Simulation summary

Formula, Symmetry, System, Method, Result
hexagonal LaFBr2, "P63/mmc, No. 194", "uniaxially strained by +1.5% along [11-20], zero transverse strain", r2SCAN+rVV10, strain energy per atom 1.735 meV per atom; stress along the uniaxial loading direction (positive for tension) 1.363 GPa
trigonal SrBePH, "P3m1, No. 156", -, r²SCAN, E_form -0.9 eV per atom
MgYIr2Ga2, P-3m1, -, MACE-MPA-0 (machine-learned potential), V/N 18 Å^3/atom
tetragonal HfTi5N6, "P4/mmm, No. 123", -, HSE06, density of states within about 0.4 eV of the Fermi energy 0.294 states/eV per atom